Calculated properties

NaSnP (P63mc, No. 186), ion: Na, by: vacancy, directions: 1 by a search for hops corrected in HSE06 (with a learned potential, which alone relaxed some or all structures) → HSE06 migration energy for vacancy-mediated Na diffusion along the most favorable pathway 0.39 eV